gas-phase reaction CH3CH2NH2 → CH2NH2 + CH3 | a collision-limit estimate on r2SCAN-D4//PBE0-D3(BJ) with Lindemann falloff (remark: not checked against measurements) | log10 of the upper-bound rate coefficient in s⁻¹ (300 °C, 100 Pa N2 buffer gas) -10.0
gas-phase reaction Ni(Me-amd)2 → Ni(Me-amd) + Me-amd, Me-amd: N,N'-dimethylacetamidinate | a collision-limit estimate on CCSD(T)//PBE0-D3(BJ) with Lindemann falloff (remark: not checked against measurements; the program warned about an electronic state) | log10 of the upper-bound rate coefficient in s⁻¹ (300 °C, 100 Pa N2 buffer gas) -14.8